Computed values

- In4GaAlAs6 in No. 156, substitutional Sn on the In site (site 3 of 4), substitution level 1/12: PET-OMat-S (machine-learned potential) substitution energy E_sub 0.4 eV
- half-Heusler TiPdSn in F-43m: MACE-MPA-0 (machine-learned potential) volume per atom 20 Å3/atom
- K2TaNbO6 in P4/mmm, neutral O vacancy (next to 2 Nb), 30-atom cell: PBEsol average outward displacement of the defect's nearest neighbors 0.173 Å, maximum host-atom displacement Δr_max 0.173 Å
- WP (11-20) surface in No. 187, 6.4 Å slab: revPBE electronic density of states near the Fermi level (within about 0.2 eV) 0.582 states/eV per atom
- rock-salt TiN: PBE electronic density of states near the Fermi level (within about 0.2 eV) 0.429 states/eV per atom, mean Fermi speed 6.954 10⁵ m/s
- R8 Ge (11-20) surface, slab thickness 12.5 Å, H-passivated: MACE-MPA-0 (machine-learned potential) surface energy referenced to the bulk and molecular H2 0.257 J/m^2
- Sc6AlInN8 in No. 25: PBEsol formation energy -1.7 eV per atom
- MnTe in No. 194, neutral C interstitial, cell size N_atoms = 32: PBEsol (remark: not the ground state) maximum host-atom displacement Δr_max 0.559 Å
- zinc-blende BeSe in F-43m: PBE static dielectric constant ε0 8
- Hf2Zr2S4TeSe3, isolated sheet: PBEsol (remark: doubtful: the gap is so narrow that the bands may be crossed or inverted) calculated energy band gap 0.0 eV
- ZrSiO4, (001) film, about 8 Å thick, with S for the outermost O: PBE calculated smallest valence-to-conduction band gap at the same k-point 1.632 eV
- In4Te2SeS in No. 156: HSE06@PBE calculated widest band gap in the vicinity of the Fermi level 0.474 eV, calculated energy of the lowest unoccupied state relative to the highest occupied state 0.474 eV